First-principles data

With r2SCAN, we obtain for an H atom (of a hydroxyl; nearest O at 0.985 and 2.55 Å; its O has Zn at 1.99 Å (which has 4 O), Zn at 2.02 Å (5 O), Zn at 2.08 Å (4 O)) at interstitial H (charge -1; as a hydroxyl; nearest metals In at 2.2 Å, Zn at 2.3 Å, Zn at 2.3 Å, Zn at 2.5 Å and Zn at 2.8 Å) in indium zinc oxide (amorphous, 1 In per 1 Zn) (remark: such values missed their lab check, which had only other elements; a learned potential made the glass; it may ionize in a larger cell; metals trap two of the electrons, and in HSE06 such forms are almost never as stable as charge +1) a ²H C_Q of 0.247 MHz and an EFG asymmetry parameter η of 0.02.